Computed values

We ran rev-vdW-DF2//r2SCAN+rVV10 on the reaction Ga* + Cl* + H2O(g) → Ga(OH)* + HCl(g) at a top Ga atom (originally bonded to 3 N and 2 Cl) on GaN (0001) slab carrying 0.75 Cl per top Ga (in-plane supercell area: 1.05 nm2) (remark: not checked against measurements; the polar slab has an unscreened field) and found that its reaction energy of ligand uptake is 0.17 eV.
We ran r2SCAN on r2SCAN+rVV10 geometries on an O atom (bonded to C; one of 4 alike) of intact adsorbed Mo(CO)6 on fluorinated monoclinic HfO2(001), with 7.6 bridging F per nm² (coverage 0.95 per nm²) (remark: one of several forms of this termination; the surface is metastable, as it has a lower form) and found that its ground-state q$_{Bader}$(O) is -1.13 e, its Bader charge on O in the core-hole state, including the charge of the hole is -0.67 e, its change in adsorbate Bader electron population from the ground state to the core-hole state (overestimates electron transfer) is 0.06 and its spread of initial-state O 1s binding-energy shifts over like sites (maximum minus minimum) is 0.25 eV.
We ran DFT-r2SCAN on an O atom (bonded to 1 In, 1 Ga and 1 Zn; 2.49 Å from the defect) at interstitial H (charge -1; as H on metal; nearest metals In at 1.8 Å, Zn at 2.5 Å, Ga at 2.9 Å, In at 3.1 Å and Ga at 3.1 Å) in amorphous InGaZnO$_{4}$ quenched at 3 K/ps (remark: not checked against measurements; a learned potential made the glass; usually not the lowest form at this charge; includes a lasting rearrangement of the glass; without the cell's charged background, about 0.2 eV higher per unit of positive charge; with the core hole its sign may differ) and found that its initial-state O 1s core-level binding energy shift relative to the O average in the defect-free film is -0.29 eV and its initial-state O 1s core-level binding energy shift relative to the same atom in the defect-free structure is 0.20 eV.
We ran DD-PBE0 on HSE06 geometries on a substitutional Cd atom in cubic diamond (C) (charge +1, spin 3/2, about Td symmetry, nucleus: C with 4 C at 1.49 to 1.56 Å, 1.49 Å from the atom with the most spin, mean of 12 alike) and found that its ¹³C isotropic hyperfine parameter a$_{iso}$ is -5.20 MHz, its dipolar part of the ¹³C hyperfine interaction, (A∥ − A$_{iso}$)/2 is 0.81 MHz and its local spin population from Voronoi analysis is 0.011 electrons.
When the reaction CH$_{3}$CH$_{2}$OH* → CH$_{3}$CH$_{2}$O* + H* on Mo(110) with 1.1 toluene per nm² preadsorbed (periodic surface cell of 1.75 square nanometres) is calculated with harmonic transition-state theory on r2SCAN+rVV10//rev-vdW-DF2 (remark: the same calculation in rev-vdW-DF2 missed its lab check on clean surfaces' barriers), the 200 °C forward rate constant, log10(k/s⁻¹) is 12.5, the 300 °C forward rate constant, log10(k/s⁻¹) is 12.6, the 400 °C forward rate constant, log10(k/s⁻¹) is 12.7 and the log10 of the backward rate constant in site⁻¹ s⁻¹ at 300 °C and unit coverages is -3.4.
We ran r2SCAN+rVV10 on the reaction Se-Se + HF → Se-F + H-Se of one molecule with one Se-Se bond in a-As$_{2}$Se$_{3}$ (d(Se–Se) = 2.35 Å, site selected for a low-lying TS, attacked Se (1 Se + 1 As), leaving Se (1 Se + 1 As, at 92° to the bond)) (remark: this method missed its lab check on reaction energies; a learned potential made the glass; the attacked bond doesn't fully break) and found that its ΔG$_{rxn}$ (25 °C, each gas at 1 bar) is 1.46 eV, its ΔG$_{rxn}$ (400 °C, each gas at 1 bar) is 1.97 eV and its ΔG$_{rxn}$ (900 °C, each gas at 1 bar) is 2.62 eV.
When Ni(CO)$_{4}$* decomposition to Ni(CO)$_{3}$* + CO* on an Ni-terminated δ-Ni$_{2}$Si(100) slab with axes labelled so that b < a < c is calculated with r2SCAN+rVV10//rev-vdW-DF2 (remark: the same calculation in rev-vdW-DF2 missed its lab check; it probably has a faster way to split; no saddle, as the path falls straight to the products; the top lies below the separated reactants or products), the barrier along the proposed path, relative to the adsorbed reactant is -0.06 eV and the maximum energy along the proposed reaction path, relative to the gas-phase reactant is -2.28 eV.
We ran DFT-HSE06 on terbium-doped ZrO$_{2}$ in the polar Pca2_1 phase, Tb on 12.5% of cation sites with compensating V_O on 3.12% of O sites (fully relaxed, single Zr$_{28}$Tb$_{4}$O$_{62}$ SQS) (remark: not checked against measurements; a more distorted form of the stress-free polar phase is lower) and found that its average high-frequency dielectric constant ε$_{∞}$ is 4.52.